PBEsol ΔSCF on r²SCAN+rVV10 geometries predicts that a surface Mo atom (bonded to 2 O and 10 Mo, and to O of the adsorbate; 1.1 Å below the adsorbate-free surface's top heavy atom) beside intact adsorbed EtCOOH on Mo(110), with half a layer of O in threefold hollows (2×1) (coverage 0.89 per nm²) (remark: its lab check passed, but had no case like this) has a Mo 3d5/2 core-level binding energy (CLBE, Fermi-level reference, aligned to one measured peak) of 228.36 eV and a Mo 3d5/2 core-level shift with respect to the substrate line of 0.46 eV.

r²SCAN on r²SCAN+rVV10 geometries gives an O atom (in Cl3H2MoO2; bonded to H and Mo; donating an H bond to O; one of 2 alike) of the adsorbed product of the step O-MoOCl3* + H2O → O-MoCl3(OH)2* (earlier: MoOCl4 binds at O-H and loses Cl as HCl) on OH-terminated α-cristobalite SiO2(101) bearing 4.9 single Si–OH groups per square nanometer (coverage 0.61 per nm²) (remark: the product may have lower forms) an O Bader charge (ground state) of -1.07 e, a Bader charge of O with the core hole (hole charge included) of -0.73 e, a gain in QTAIM electron population of the adsorbate due to the core hole (exaggerates the charge transfer) of 0.19 and an initial-state O 1s CLS range over like atoms (max − min) of 0.13 eV.

r²SCAN ΔSCF on r²SCAN+rVV10 geometries predicts that a surface O atom (bonded to 2 Al, and to Hf of the adsorbate; 2.1 Å below the adsorbate-free surface's top heavy atom) beside intact adsorbed HfCl4 on amorphous Al2O3 with 7.2 F atoms/nm² (coverage 0.90 per nm²) (remark: its lab check passed, but had no case like this; one small patch, and a learned potential made the glass; the surface is metastable, as it has a lower form; at best metastable, as a reacted form is lower) has an EB(O 1s) (adsorbate-free surface E_vac = 0, calibrated to one experimental line) of 537.54 eV, an O 1s core-level shift with respect to the substrate line of -0.18 eV, an O 1s BE shift from the substrate line (initial-state part only) of -0.08 eV and a final-state component of the O 1s CLS (referenced to the substrate line) of -0.10 eV.

r²SCAN+rVV10 gives Bi-substituted polar orthorhombic ZrO2 with Bi on 12.5% of cation sites and 3.12% of the O sites vacant to compensate it (stress-free, one quasi-random Zr28Bi4O62 cell) a mass density ρ of 6.478 g/cc and an effective frequency of the polar lattice vibrations of 279 cm^-1.

DFT (PBEsol) gives polar orthorhombic (Pca21) Hf0.5Zr0.5O2 with N on 3.12% of the anion sites and compensating vacancies on 1.56% of the O sites ((001) film at +2% biaxial strain, one quasi-random Hf16Zr16O61N2 cell) (remark: not checked against measurements) an a-axis lattice parameter of 5.343 Å, a b lattice parameter of 5.137 Å and a lattice parameter c of 5.013 Å.

HSE06 hybrid DFT predicts that In on Sn's site in alpha-SnO in P4/nmm (with the pure elements as reservoirs) (remark: an unsure finite-size correction; not checked against measurements) has a ΔHf (EF = E_VBM + Eg/2) of 0.17 eV, a favoured charge state with the Fermi energy at the middle of the band gap of -1 e and a defect formation energy of the -1 charge state for EF at the valence band edge of 0.34 eV.

DD-PBE0 predicts that a water interstitial (H2O or 2 OH) in a-InGaZnO4 (low density, 5.24 g cm⁻³) (at a site beside a void where it rests at charge 0 as two hydroxyls, with O bonded to Ga at 1.97 Å, Zn at 2.06 Å, In at 2.42 Å, and O bonded to Ga at 1.96 Å, Ga at 1.98 Å) (remark: a learned potential made the glass; not checked against measurements, and a related check on crystals missed; one site in one model) has a dissociation energy ΔE_diss (intact molecule → two hydroxyls) of -0.34 eV.

RPBE//rev-vdW-DF2 predicts that AlH2F(ads) → AlH2(ads) + F(ads) on NiAl(110) with mixed Al/Ni termination has a forward barrier Ea,fwd, referenced to the adsorbed reactant of 0.73 eV and a transition-state energy referenced to the vapor-phase reactant of -0.68 eV.

rev-vdW-DF2 gives the band of the bend of SiH bonded to three Si (2 modes per cell) at the reacting site after the step SbH3(g) → SbH2* + H* (at the two atoms of one dimer (bare Si and bare Si)) on (2×1) reconstruction of clean Si(001) (2.4 nm² cell) (remark: the product may have lower forms) a mean harmonic wavenumber weighted by IR intensity of 596 cm^-1.

RPBE gives a single Cu adatom on Ti-substituted Co(0001) (Ti in 1/4 of the top layer) (remark: the added element's arrangement is assumed) an adatom–Co bond length (shortest) at the most stable site of 2.43 Å, an adsorption height at the most stable site, measured from the clean surface's topmost atom of 1.66 Å, a Bader charge at the most stable site of -0.12 e and an adatom local spin magnetic moment, magnitude, by Hirshfeld analysis at the energetically most favourable site of 0.03 Bohr magnetons.

HSE06-D3//r²SCAN+rVV10 predicts that N2H4 on the fully Si–OH terminated 4H-SiC(0001) surface (coverage 1.02 per nm², intact) (remark: not checked against measurements; an idealized termination) has an Ead (negative values indicate attraction to the surface) of -0.57 eV.

rev-vdW-DF2//r²SCAN+rVV10 predicts that the reaction Mg (adatom) + Al (top layer) → Mg (top layer) + Al (adatom) (an adatom's exchange into the top layer) on clean (10-10)-oriented AlN surface (1.23 nm² cell) (remark: not checked against measurements) has a forward barrier from an intermediate state of 1.63 eV and a reverse barrier of 1.15 eV.

DD-r²SCAN gives Fe on C's site in C in Fd-3m (net spin 0 μB at charge 0 and 1 μB at charge -1) (remark: such values missed their lab check) an emission FWHM at 0 K for electron capture in charge state 0 of 0.28 eV and a free-to-bound emission linewidth at 0 K (hole capture in charge state -1) of 0.26 eV.

scalar-relativistic ωB97M-V gives a single gas-phase pair of neutral Si and Au atoms (lowest electronic state found, head-on collision, by centre-of-mass energy) (remark: not checked against measurements) a classical turning point at 1 eV of 1.731 Å, a classical turning point at 3 eV of 1.657 Å, a classical turning point at 10 eV of 1.503 Å, a classical turning point at 30 eV of 1.301 Å, a classical turning point at 100 eV of 1.050 Å and a classical turning point at 300 eV of 0.818 Å.

RPBE//rev-vdW-DF2 gives the bond scission of adsorbed CH3CNHCH that gives CH3CNCH* and H* on iridium (111) a forward barrier Ea,fwd, referenced to the adsorbed reactant of 2.07 eV.

r²SCAN on r²SCAN+rVV10 geometries predicts that the adsorbed product of the step O-H* + HfCl4 → O-HfCl3* + HCl on Si0.5Ge0.5(100), with OH on each dimer's Si and H on its Ge, on alternate sides of the row (coverage 0.82 per nm²) (remark: one random arrangement of the alloy; the product may have lower forms) has a vacuum level (VL) shift due to the adsorbate, referenced to the adsorbate-free surface of 0.41 eV.